Calculated properties

LAK on r2SCAN geometries run on a-InGaZnO4 (cooling rate 270 K/ps), O atom (bonded to 1 In, 1 Ga and 2 Zn; 3.14 Å from the defect) at an O vacancy holding two H (charge +2; as one H on metal and a hydroxyl; the missing O was bonded to 1 In, 1 Ga and 2 Zn; nearest metals Ga at 1.8 Å, Zn at 2.1 Å, In at 2.3 Å, Zn at 2.5 Å and Zn at 3.3 Å) (remark: such values missed their lab check; a learned potential made the glass) finished: quadrupole coupling C_Q of ¹⁷O = -1.86 MHz